Calculated properties

With r²SCAN, we obtain for Ga3AlBa2O8 (P1) a volume of 16 Å3/atom. With r²SCAN, we obtain for Zr2Li4Se3S3 (Cm) a hole conductivity effective mass (directional harmonic mean) of 0.761 m0. Calculations on WNbTa2Se6 (R3) with r²SCAN (remark: doubtful: it relaxed to a cell whose proportions differ from the given one's by over 8%) yield an electronic density of states near the Fermi level (within about 0.2 eV) of 0.657 states/eV per atom, a c11 of -29.81 GPa, a c12 of 243.6 GPa, a c13 of 117.2 GPa, a c33 of 186.8 GPa and a c44 of 77.08 GPa. With PBEsol, we obtain for In2O3 (C2/m) (-1.5% uniaxial strain parallel to [100]) a total energy per atom referenced to zero strain of 0.878 meV per atom and an axial stress under uniaxial loading (tensile positive) of -1.568 GPa.